formula & symmetry & case & theory & remark & stiffness of the softest long-wavelength acoustic wave (at 12% tensile strain) [GPa] & stiffness of the softest long-wavelength acoustic wave (at 18% tensile strain) [GPa] \\
\hline
tetragonal titanium aluminide & No. 123 & L1₀, uniaxial strain perpendicular to (100), in-plane lattice clamped & DFT-r2SCAN & run without spin, though a magnetic state lies lower at the highest stress & 14.4 & 7.5 \\